Simulation summary

r²SCAN+rVV10 run on K2NpS4 in I4/mmm finished: energy above the hull (EAH) = 169 meV per atom, E_coh per atom = 4.08 eV atom⁻¹, volumetric mass density = 3.61 g/cc, heat of formation with spin-orbit effects included = -1.374 eV atom⁻¹